{"compound": "SiFN(CH3)2(ads) on the mixed Ni–Si termination of NiSi(010) (unit cell edges b < a < c)", "method": "rev-vdW-DF2", "shortest bond from adsorbate N to surface Si [Å]": 1.94, "shortest bond from adsorbate Si to surface Ni [Å]": 2.25, "shortest bond from adsorbate Si to surface Si [Å]": 2.37, "longest C-N bond length within the adsorbate [Å]": 1.50, "N-Si bond length within the adsorbate [Å]": 1.94, "Si-F bond length within the adsorbate [Å]": 1.63}
{"compound": "NH2* on CsCl-structured RuSi(110), Ru/Si-terminated, precovered with 14.4 Si nm⁻²", "system": "0.97 nm² surface supercell", "method": "rev-vdW-DF2", "remark": "the surface itself rearranges", "shortest bond from adsorbate N to surface Si [Å]": 1.73, "N-H bond length within the adsorbate [Å]": 1.02}